We ran LDA on a Te atom occupying an Al lattice site (TeAl) (13-fold site) in triclinic Fe₃Al₂Si₃ (space group P-1) (1-in-8 replacement) and found that its total spin moment ms of the cell is 3 μB and its max. atomic spin moment ms is 0.562 μB.

When a neutral vacancy on the P sublattice (VP) in triclinic GaPSSe₃ (space group P1) (36 atoms per supercell) is calculated with r2SCAN+D4, the total spin moment ms of the cell is 1 μB and the max. atomic spin moment ms is 0.236 μB.

We ran LDA on an Au atom occupying a Ca lattice site (AuCa) in cubic CaSiO₃ perovskite (1-in-8 replacement) (remark: doubtful: the moment doesn't fit the electron count, so bands are partly filled on this k-mesh) and found that its total spin moment ms of the cell is 0.749 μB and its max. atomic spin moment ms is 0.287 μB.

We ran PBEsol on a Cl atom occupying a S lattice site (ClS) in a sheet of SrS₂O₆ (12.5% Cl substitution) and found that its total spin moment ms of the cell is 1 μB and its max. atomic spin moment ms is 0.133 μB.

When a Cl atom occupying a Br lattice site (ClBr) in trigonal CsScMnBr₆ (space group P312) (5.56% Cl substitution) is calculated with r2SCAN, the total spin moment ms of the cell is 15 μB and the max. atomic spin moment ms is 4.608 μB.

We ran r2SCAN on an I atom occupying a Te lattice site (ITe) (site 1 of 3) in monoclinic WMoSTe₃ (space group Cm) (1-in-12 replacement) and found that its total spin moment ms of the cell is 1 μB and its max. atomic spin moment ms is 0.629 μB.

When a Si atom occupying a P lattice site (SiP) (site 3 of 3) in monoclinic Ga₂Al₄P₃As₃ (space group Cm) (1-in-6 replacement) is calculated with PBEsol (remark: doubtful: it relaxed to a cell whose proportions differ from the given one's by over 8%), the total spin moment ms of the cell is 0.122 μB and the max. atomic spin moment ms is 0.022 μB.

We ran PBEsol+U on Ni substituting for Mn in Mg3MnO4 (space group Cmmm) (1 in 8) and found that its total spin moment ms of the cell is 3 μB and its max. atomic spin moment ms is 4.589 μB.

When a Cr atom occupying a Ni lattice site (CrNi) in O1-NiO₂ (1-in-9 replacement) is calculated with r2SCAN+D3(BJ), the total spin moment ms of the cell is 2 μB and the max. atomic spin moment ms is 1.738 μB.

We ran AK13 on a H atom occupying an O lattice site (HO) (3-fold site) in fergusonite LuTaO₄ (space group C2/c) (6.25% H substitution) and found that its total spin moment ms of the cell is 0.999 μB and its max. atomic spin moment ms is 0.762 μB.

When a Mn atom occupying a Sn lattice site (MnSn) in rock-salt SnTe (1-in-16 replacement) is calculated with PBEsol+U+SOC, the total spin moment ms of the cell is 5 μB, the max. atomic spin moment ms is 4.563 μB and the magnitude of the largest atomic orbital magnetic moment is 0.013 μB.

When a neutral vacancy on the Mn sublattice (VMn) in monoclinic MoMnF₅ (space group C2/c) (28 atoms per supercell) is calculated with PBEsol, the total spin moment ms of the cell is 5 μB and the max. atomic spin moment ms is 4.482 μB.